First-principles data

monoclinic Al7BN8 [Cm], H interstitial (H_i), ordered alloy by DFT-HSE06 → distance from the H atom to its nearest neighbour, N (charge +1) 1.01 Å, distance from the H atom to its nearest neighbour, Al (charge -1) 1.87 Å
vacancy of B beside an adatom of H in free-standing monolayer h-BN by DFT-HSE06 (remark: such sites, shapes and spins missed their lab check) → distance from the H atom to its nearest neighbour, N (charge 0) 1.01 Å, Bader charge of the H atom (charge 0) 0.42 e, net spin moment (charge -1) 1 μB, distance from the H atom to its nearest neighbour, N (charge -1) 1.02 Å, Bader charge of the H atom (charge -1) 0.50 e, net spin moment (charge -2) 0.0 μB
Ta3N5 [Cmcm], interstitial H by DFT-HSE06 → distance from the H atom to its nearest neighbour, N (charge +1) 1.04 Å